{"formula": "Ag₂Zn₂F₇", "sg": "C2/m", "xc": "GGA-PBEsol", "remark": "without LO-TO splitting", "highest phonon wavenumber at q = 0 (without LO–TO splitting) [cm⁻¹]": 528}
{"formula": "ZrGe2Si3N8", "sg": "Cc", "xc": "r²SCAN", "remark": "without LO-TO splitting", "highest phonon wavenumber at q = 0 (without LO–TO splitting) [cm⁻¹]": 1024}
{"formula": "C₂₂H₁₈O₂", "sg": "P1̄", "case": "at a pressure of 0.5 GPa", "xc": "CHGNet 0.3.0+D3(BJ) (machine-learned potential)", "remark": "doubtful: it relaxed to a cell whose proportions differ from the given one's by over 8%; without LO-TO splitting", "highest phonon wavenumber at q = 0 (without LO–TO splitting) [cm⁻¹]": 3117}
{"formula": "Au₁₂Bi₃Sb", "sg": "Fmm2", "xc": "SevenNet-l3i5 (machine-learned potential)", "remark": "doubtful: it relaxed to a cell whose proportions differ from the given one's by over 8%; without LO-TO splitting", "highest phonon wavenumber at q = 0 (without LO–TO splitting) [cm⁻¹]": 138}
{"formula": "La₂NiHgO₆", "sg": "R3̄", "xc": "CHGNet 0.3.0 (machine-learned potential)", "remark": "without LO-TO splitting", "highest phonon wavenumber at q = 0 (without LO–TO splitting) [cm⁻¹]": 491}
{"formula": "Nb₂AuAl₃", "sg": "R3̄m", "xc": "GGA-PBEsol", "remark": "without LO-TO splitting", "highest phonon wavenumber at q = 0 (without LO–TO splitting) [cm⁻¹]": 534}
{"formula": "Sr2FePbO6", "sg": "I4/m", "xc": "GGA-PBEsol", "remark": "not the ground state; without LO-TO splitting", "highest phonon wavenumber at q = 0 (without LO–TO splitting) [cm⁻¹]": 557}
{"formula": "Sc₂Zr₃Co₂", "sg": "C2/m", "xc": "GGA-PBEsol", "remark": "without LO-TO splitting", "highest phonon wavenumber at q = 0 (without LO–TO splitting) [cm⁻¹]": 218}
{"formula": "Sc₃InO₆", "sg": "R3", "xc": "SevenNet-l3i5 (machine-learned potential)", "remark": "without LO-TO splitting", "highest phonon wavenumber at q = 0 (without LO–TO splitting) [cm⁻¹]": 604}
{"formula": "Zr2In2C", "sg": "R-3m", "xc": "GGA-PBEsol", "remark": "without LO-TO splitting", "highest phonon wavenumber at q = 0 (without LO–TO splitting) [cm⁻¹]": 591}
{"formula": "BaBi2PdO5", "sg": "P4/mbm", "xc": "SevenNet-0 (machine-learned potential)", "remark": "without LO-TO splitting", "highest phonon wavenumber at q = 0 (without LO–TO splitting) [cm⁻¹]": 544}
{"formula": "NiAl₃", "sg": "Pmmm", "case": "(001) biaxial strain, ε∥ = +1.6%, ε⊥ = 0", "xc": "vdW-DF", "remark": "without LO-TO splitting", "highest phonon wavenumber at q = 0 (without LO–TO splitting) [cm⁻¹]": 352}
{"formula": "LiBrF₆", "sg": "R3̄m", "xc": "LDA", "remark": "without LO-TO splitting", "highest phonon wavenumber at q = 0 (without LO–TO splitting) [cm⁻¹]": 583}
{"formula": "SrNi₂SiGe", "sg": "I4mm", "xc": "GGA-PBEsol", "remark": "without LO-TO splitting", "highest phonon wavenumber at q = 0 (without LO–TO splitting) [cm⁻¹]": 351}
{"formula": "V₅W₂", "sg": "R3̄m", "xc": "PET-MAD-S 1.6 (machine-learned potential)", "remark": "without LO-TO splitting", "highest phonon wavenumber at q = 0 (without LO–TO splitting) [cm⁻¹]": 251}
{"formula": "C7H8O2Te", "sg": "P-1", "case": "at 1 GPa", "xc": "rVV10", "remark": "without LO-TO splitting", "highest phonon wavenumber at q = 0 (without LO–TO splitting) [cm⁻¹]": 3151}